Comparing methods with experiment: density

### Na2TiF6 (P-3m1)
| source | value | notes |
|---|---|---|
| DFT (r2SCAN) | 2.89 g/cm³ | calculated |
| lab | 2.78 g/cm³ | hexagonal |

### ThSe3 (P21/m)
| source | value | notes |
|---|---|---|
| vdW-DF-cx | 6.86 g/cm³ | calculated |
| rev-vdW-DF2 | 6.74 g/cm³ | calculated |
| r2SCAN+rVV10 | 6.7 g/cm³ | calculated |
| r2SCAN+D3(BJ) | 6.69 g/cm³ | calculated |
| lab | 6.77 g/cm³ | ZrSe3 type, X-ray density from lattice parameters, X-ray diffraction |
| lab | 6.69 g/cm³ | ZrSe3 type, directly measured, not X-ray |

### NiAs-type CrSb
| source | value | notes |
|---|---|---|
| r2SCAN+rVV10 | 7.02 g/cm³ | calculated |
| DFT (LDA) | 7.816 g/cm³ | calculated |
| DFT (r2SCAN) | 6.91 g/cm³ | calculated |
| DFT (PBEsol) | 7.469 g/cm³ | calculated |
| DFT (PBE) | 7.051 g/cm³ | calculated |
| lab | 7.11 g/cm³ | hexagonal, 298 K |
| lab | 7.08 g/cm³ | hexagonal |

### CoI2 (P-3m1)
| source | value | notes |
|---|---|---|
| rev-vdW-DF2 | 6.484 g/cm³ | calculated |
| lab | 5.6 g/cm³ | - |
| lab | 5.584 g/cm³ | alpha, 298 K |
| lab | 5.68 g/cm³ | 288 to 298 K |
| lab | 5860 kg/m³, or 5.86 g/cm³ | 298 K |

### InI2 (Pnna)
| source | value | notes |
|---|---|---|
| hybrid DFT (HSE06) | 4.33 g/cm³ | calculated |
| r2SCAN+rVV10 | 4.83 g/cm³ | calculated |
| r2SCANh | 4.55 g/cm³ | calculated |
| HSE06+D3 | 5.04 g/cm³ | calculated |
| HSEsol | 4.86 g/cm³ | calculated |
| lab | 4.71 g/cm³ | 298 K |

### Nb5Si3 (I4/mcm)
| source | value | notes |
|---|---|---|
| DFT (r2SCAN) | 7.07 g/cm³ | calculated |
| DFT (PBEsol) | 7.2 g/cm³ | calculated |
| DFT (PBE) | 7.027 g/cm³ | calculated |
| DFT (LDA) | 7.33 g/cm³ | calculated |
| r2SCAN+rVV10 | 7.11 g/cm³ | calculated |
| lab | 7.2 g/cm³ | β, tetragonal, from X-rays |

### EuTe (Fm-3m)
| source | value | notes |
|---|---|---|
| DFT (PBEsol) | 7.174 g/cm³ | calculated |
| lab | 6.48 g/cm³ | - |
| lab | 6.461 g/cm³ | - |
| lab | 6.45 g/cm³ | rock salt |

### rutile-type VF2
| source | value | notes |
|---|---|---|
| DFT (PBE) | 3.854 g/cm³ | calculated |
| DFT (r2SCAN) | 3.98 g/cm³ | calculated |
| r2SCAN+rVV10 | 4.02 g/cm³ | calculated |
| r2SCAN+U+rVV10 | 3.98 g/cm³ | calculated |
| DFT (PBEsol) | 4.059 g/cm³ | calculated |
| lab | 3960 kg/m³, or 3.96 g/cm³ | tetragonal |

### HgCrO4 (P21/c)
| source | value | notes |
|---|---|---|
| r2SCAN+rVV10 | 6.37 g/cm³ | calculated |
| DFT (r2SCAN) | 6.07 g/cm³ | calculated |
| r2SCAN+U | 6.06 g/cm³ | calculated |
| lab | 6.14 g/cm³ | - |

### PbGa2GeS6 (Fdd2)
| source | value | notes |
|---|---|---|
| r2SCAN+rVV10 | 4.3 g/cm³ | calculated |
| lab | 4.2537 g/cm³ | orthorhombic, calculated from X-ray cell |
| lab | 4.26 g/cm³ | orthorhombic, calculated from X-ray cell |

### C-type Lu2O3
| source | value | notes |
|---|---|---|
| DFT (r2SCAN) | 9.51 g/cm³ | calculated |
| DFT (PBE) | 9.213 g/cm³ | calculated |
| hybrid DFT (HSE06) | 9.42 g/cm³ | calculated |
| DFT (PBEsol) | 9.632 g/cm³ | calculated |
| SCAN | 9.52 g/cm³ | calculated |
| lab | 9.42 g/cm³ | bcc |
| lab | 9.41 g/cm³ | cubic, 298 K |

### Nb2O5 (C2/c)
| source | value | notes |
|---|---|---|
| DFT (r2SCAN) | 4.51 g/cm³ | calculated |
| hybrid DFT (HSE06) | 4.56 g/cm³ | calculated |
| lab | 5.29 g/cm³ | B, X-ray |

### MgSeO3·6H2O (R3)
| source | value | notes |
|---|---|---|
| r2SCAN+rVV10 | 2.18 g/cm³ | calculated |
| lab | 2.09 g/cm³ | hexagonal, 298 K |

### FeAsSe (P21/c)
| source | value | notes |
|---|---|---|
| DFT (r2SCAN) | 7.4 g/cm³ | calculated |
| hybrid DFT (HSE06) | 7.552 g/cm³ | calculated |
| r2SCAN+rVV10 | 7.48 g/cm³ | calculated |
| r2SCANh | 7.49 g/cm³ | calculated |
| DFT (PBEsol) | 7.61 g/cm³ | calculated |
| lab | 7.24 g/cm³ | arsenopyrite type, 298 K, X-ray density |

### Cu2MnSiS4 (Pmn21)
| source | value | notes |
|---|---|---|
| hybrid DFT (HSE06) | 3.718 g/cm³ | calculated |
| DFT (r2SCAN) | 3.82 g/cm³ | calculated |
| r2SCAN+rVV10 | 3.86 g/cm³ | calculated |
| DFT (PBE) | 3.76 g/cm³ | calculated |
| lab | 3.7431 g/cm³ | orthorhombic, calculated from X-ray cell |
| lab | 3.74 g/cm³ | orthorhombic, calculated from X-ray cell |
| lab | 3.8 g/cm³ | orthorhombic |

### MnNb3S6 (P6322)
| source | value | notes |
|---|---|---|
| r2SCAN+rVV10 | 4.82 g/cm³ | calculated |
| DFT (PBE) | 4.8 g/cm³ | calculated |
| DFT (r2SCAN) | 4.73 g/cm³ | calculated |
| lab | 4.78 g/cm³ | X-ray |